chalcopyrite copper gallium telluride was studied in PBE (remark: doubtful: the gap is so narrow that the bands may be inverted), where its effective mass of electrons equals 0.03 m_e. Within PBE+D3(BJ), montroydite (HgO) in Pnma (remark: doubtful) is found to have an effective mass of electrons of 1.25 m_e. Within PBEsol, Ba4Ti3O10 in Cmce (-1.2% uniaxial strain along [010]) is found to have an effective mass of electrons of 0.66 m_e. Within r2SCAN+rVV10, orthorhombic W<sub>3</sub>MoSe<sub>8</sub> in Imm2 (+0.5% biaxial strain parallel to (001)) (remark: doubtful) is found to have an effective mass of electrons of 0.49 m_e. Within optB88-vdW, Hf3ZrO8 in Amm2 (-1.6% uniaxial strain along [100]) is found to have an effective mass of electrons of 0.98 m_e. orthorhombic Ge<sub>2</sub>N<sub>2</sub>O in Cmc2<sub>1</sub> (-0.5% biaxial strain parallel to (001)) was studied in PBEsol, where its effective mass of electrons equals 0.32 m_e. Within PBEsol, tetragonal HfTiGe<sub>2</sub>O<sub>8</sub> in I-4 (constrained to the HfZrGe<sub>2</sub>O<sub>8</sub> lattice) (remark: doubtful) is found to have an effective mass of electrons of 5.83 m_e. monoclinic GeSi<sub>5</sub>N<sub>8</sub> in Pm (-3% biaxial strain parallel to (010)) was studied in rev-vdW-DF2, where its effective mass of electrons equals 0.50 m_e. trigonal Ga<sub>2</sub>AlAs<sub>3</sub> in P3m1 (constrained to the Ga<sub>2</sub>AlP<sub>3</sub> lattice) was studied in LDA, where its effective mass of electrons equals 0.35 m_e. Within PBEsol, orthorhombic KScTi<sub>2</sub>O<sub>6</sub> in Amm2 is found to have an effective mass of electrons of 2.01 m_e. Within PBE, tetragonal CdZn<sub>4</sub>Se<sub>5</sub> in I-4m2 ((001)-plane biaxial strain: +2.4%, cell clamped out of plane) is found to have an effective mass of electrons of 0.07 m_e. trigonal Ti<sub>2</sub>Si<sub>3</sub>C<sub>5</sub> in P3m1 was studied in LDA (remark: doubtful), where its effective mass of electrons equals 0.91 m_e. Within PBEsol, orthorhombic Pb<sub>3</sub>SnTi<sub>2</sub>O<sub>9</sub> in Cmmm (at p = 3 GPa) (remark: doubtful) is found to have an effective mass of electrons of 1.16 m_e. Within PBE+D3(BJ), monoclinic Ga<sub>3</sub>Al<sub>2</sub>Sb<sub>5</sub> in C2 is found to have an effective mass of electrons of 0.04 m_e. Within PBE, monoclinic InGa<sub>3</sub>AlN<sub>5</sub> in Cm (+2% [100] uniaxial strain) is found to have an effective mass of electrons of 0.14 m_e. rhombohedral cesium germanium bromide was studied in r2SCAN+D3(BJ), where its effective mass of electrons equals 0.14 m_e. Within PBE, tetragonal CaLa<sub>4</sub>HgSe<sub>8</sub> in I-4 is found to have an effective mass of electrons of 0.16 m_e. Sn2S3Se in Cm was studied in PBE+D3(BJ) (remark: doubtful), where its effective mass of electrons equals 0.33 m_e. Within GLLB-SC, monoclinic Sn<sub>2</sub>GeSi<sub>7</sub> in Cm ((010)-plane biaxial strain: +2%, cell clamped out of plane) is found to have an effective mass of electrons of 0.27 m_e. BAl5N5P in P3m1 (+0.8% uniaxial strain along [0001]) was studied in LDA (remark: doubtful), where its effective mass of electrons equals 0.66 m_e. rhombohedral CHf<sub>3</sub>O<sub>8</sub> in R3m was studied in PBEsol, where its effective mass of electrons equals 0.85 m_e. Within PBEsol, a freestanding sheet of Zr<sub>3</sub>Cl<sub>4</sub>F<sub>2</sub> (+1.5% in-plane uniaxial strain perpendicular to the shortest lattice vector, other dimensions fixed) (remark: doubtful) is found to have an effective mass of electrons of 1.14 m_e. Li₂RbBiI₆ in #225 was studied in PBEsol, where its effective mass of electrons equals 0.51 m_e. defect chalcopyrite mercury gallium selenide in I-4 (-2% biaxial strain parallel to (001)) was studied in r²SCAN, where its effective mass of electrons equals 0.14 m_e. Within PBE, monoclinic ScInAl<sub>2</sub>N<sub>4</sub> in Pm (+1.2% [010] uniaxial strain) is found to have an effective mass of electrons of 0.25 m_e. cubic GeTiO<sub>3</sub> was studied in r²SCAN, where its effective mass of electrons equals 0.29 m_e. Within PBE, SnGeSiO6 in P2 is found to have an effective mass of electrons of 0.49 m_e. rhombohedral MgZnSiGeO<sub>6</sub> in R3 (-1.5% biaxial strain parallel to (0001)) was studied in PBEsol, where its effective mass of electrons equals 0.32 m_e. trigonal SiH in P-3m1 ((0001)-plane biaxial strain: -3%, cell clamped out of plane) was studied in LDA, where its effective mass of electrons equals 0.28 m_e. Within PBEsol, tetragonal Cu<sub>2</sub>CdTiTe<sub>4</sub> in I-42m (+0.5% [110] uniaxial strain) (remark: doubtful: the gap is so narrow that the bands may be inverted) is found to have an effective mass of electrons of 0.71 m_e. Within r2SCAN+D3(BJ), InB5N6 in P-62m (at 4 GPa) is found to have an effective mass of electrons of 0.33 m_e. monoclinic Sc<sub>5</sub>AlN<sub>6</sub> in C2/m (-0.5% [100] uniaxial strain) was studied in PBE (remark: doubtful: the gap is so narrow that the bands may be inverted), where its effective mass of electrons equals 0.25 m_e.